With GGA-PBEsol, we obtain for PdRuF6 in R-3 a DOS near EF (about ±0.4 eV) of 0.663 states/eV per atom and a largest single-site spin moment (m_max) of 1.048 μ_B.